With PBEsol+DMFT, we obtain for BiHfNi (space group F-43m) (biaxially strained by -1.5% in the (110) plane) a maximum long-time d-shell magnetic moment in the paramagnetic phase of 0.012 Bohr magnetons, a max. instantaneous d moment of 0.969 Bohr magnetons and a mass enhancement factor of 1.052. With PBEsol+DMFT, we obtain for KNi2Se2 (space group I4/mmm) (at p = 8 GPa) a maximum long-time d-shell magnetic moment in the paramagnetic phase of 0.185 Bohr magnetons, a max. instantaneous d moment of 1.034 Bohr magnetons and a mass enhancement factor of 1.582. With PBEsol+DMFT, we obtain for TaIrRhZn (space group I-4m2) (-0.75% uniaxial strain along [001]) a maximum long-time d-shell magnetic moment in the paramagnetic phase of 0.000 Bohr magnetons, a max. instantaneous d moment of 1.187 Bohr magnetons and a mass enhancement factor of 1.030. With PBEsol+DMFT, we obtain for Mn2AlB2 MAB phase (space group Cmmm) (+2% biaxial strain in the (001) plane) a maximum long-time d-shell magnetic moment in the paramagnetic phase of 0.525 Bohr magnetons, a max. instantaneous d moment of 1.897 Bohr magnetons and a mass enhancement factor of 1.677. Calculations on N4Nb2TaTi (space group P4mm) with PBEsol+DMFT yield a maximum long-time d-shell magnetic moment in the paramagnetic phase of 0.094 Bohr magnetons and a max. instantaneous d moment of 1.590 Bohr magnetons. Calculations on GeMn2Se4 (space group Cmmm) with PBEsol+DMFT (remark: not the ground state) yield a maximum long-time d-shell magnetic moment in the paramagnetic phase of 4.344 Bohr magnetons and a max. instantaneous d moment of 4.403 Bohr magnetons. Calculations on O8SnTi3 (space group P-43m) with PBEsol+DMFT yield a maximum long-time d-shell magnetic moment in the paramagnetic phase of 0.000 Bohr magnetons and a max. instantaneous d moment of 1.147 Bohr magnetons. Calculations on LuCoH6 (space group R-3m) (+0.75% biaxial strain in the (0001) plane) with PBEsol+DMFT yield a maximum long-time d-shell magnetic moment in the paramagnetic phase of 0.000 Bohr magnetons and a max. instantaneous d moment of 1.234 Bohr magnetons. With PBEsol+DMFT, we obtain for Ir2Ni (space group P-3m1) (-2% uniaxial strain along [11-20]) a maximum long-time d-shell magnetic moment in the paramagnetic phase of 0.149 Bohr magnetons, a max. instantaneous d moment of 1.042 Bohr magnetons and a mass enhancement factor of 1.280. With PBEsol+DMFT, we obtain for CuAsTe (space group Pmn21) a maximum long-time d-shell magnetic moment in the paramagnetic phase of 0.004 Bohr magnetons, a max. instantaneous d moment of 0.434 Bohr magnetons and a mass enhancement factor of 1.003. Calculations on MnCuZn6 (space group P4/mmm) (+1% biaxial strain in the (001) plane) with PBEsol+DMFT yield a maximum long-time d-shell magnetic moment in the paramagnetic phase of 2.762 Bohr magnetons and a max. instantaneous d moment of 3.026 Bohr magnetons. With PBEsol+DMFT, we obtain for ScTiSnN (space group P63mc) a maximum long-time d-shell magnetic moment in the paramagnetic phase of 0.115 Bohr magnetons, a max. instantaneous d moment of 1.566 Bohr magnetons and a mass enhancement factor of 1.139. Calculations on NiZn3 (space group I4/mmm) with PBEsol+DMFT yield a maximum long-time d-shell magnetic moment in the paramagnetic phase of 0.014 Bohr magnetons, a max. instantaneous d moment of 0.871 Bohr magnetons and a mass enhancement factor of 1.111. Calculations on Pt5Rh (space group Cmmm) (biaxially strained by +3% in the (010) plane) with PBEsol+DMFT yield a maximum long-time d-shell magnetic moment in the paramagnetic phase of 0.290 Bohr magnetons, a max. instantaneous d moment of 1.310 Bohr magnetons and a mass enhancement factor of 1.083. Calculations on SrMo2Si2C (space group P4/mmm) with PBEsol+DMFT yield a maximum long-time d-shell magnetic moment in the paramagnetic phase of 0.173 Bohr magnetons, a max. instantaneous d moment of 1.725 Bohr magnetons and a mass enhancement factor of 1.157. With PBEsol+DMFT, we obtain for BO4V (space group I4_1/amd) a maximum long-time d-shell magnetic moment in the paramagnetic phase of 0.000 Bohr magnetons and a max. instantaneous d moment of 1.464 Bohr magnetons.